Simulation summary

r2SCAN meta-GGA gives KRbAs₂O₆ (space group No. 15) a distance to the next valence band of 0.00 eV.
r2SCAN+rVV10 gives SnCs₂P₂Se₆ (space group No. 14) a distance to the next valence band of 0.00 eV.
r2SCAN+rVV10 predicts that vacancy-ordered double perovskite caesium hafnium chloride has a distance to the next valence band of 0.00 eV.
r2SCAN meta-GGA gives Cu13TiSb3S16 (space group P-43n) a distance to the next valence band of 0.00 eV.
r2SCAN meta-GGA gives SrHfP₂O₈ (space group No. 15) a distance to the next valence band of 0.00 eV.
r2SCAN meta-GGA gives Al₁₀ZnO₁₆ (space group No. 160) a distance to the next valence band of 0.00 eV.
r2SCAN+rVV10 gives Ga₂MgTe₂Se₂ (space group No. 5) a distance to the next valence band of 0.15 eV.
r2SCAN+rVV10 predicts that C4H4KN3O5 (space group P21/c) has a distance to the next valence band of 0.00 eV.
r2SCAN meta-GGA gives Rb₅SbO₅ (space group No. 5) a distance to the next valence band of 0.31 eV.
r2SCAN+rVV10 gives AlAuMg₂Se₄ (space group No. 121) a distance to the next valence band of 0.12 eV.
r2SCAN+rVV10 predicts that Bi₄ScPaSr₂ (space group No. 10) has a distance to the next valence band of 0.00 eV.
r2SCAN+rVV10 predicts that TeSeI2 (space group Cm) has a distance to the next valence band of 0.65 eV.
r2SCAN+rVV10 predicts that C₁₀H₁₂O₂ (space group No. 2) has a distance to the next valence band of 0.11 eV.
r2SCAN+rVV10 predicts that FrHS3 (space group P21) has a distance to the next valence band of 0.00 eV.
r2SCAN+rVV10 gives Ga₂Ag₂Te₃Se (space group No. 5) a distance to the next valence band of 0.11 eV.
r2SCAN+rVV10 gives PbCs₄Cl₆ (space group No. 167) a distance to the next valence band of 0.00 eV.